layered double perovskite La2CuSnO6 by r2SCAN+U => volume per atom 13 A^3/atom
CuFe3(PO4)4 [Pm] by r2SCAN+U => volume per atom 11 A^3/atom
Ca2Ag5 [Ibam] by DFT-r2SCAN => volume per atom 22 A^3/atom
Na2Bi2US6 [C2/m] by r2SCAN+rVV10 => volume per atom 25 A^3/atom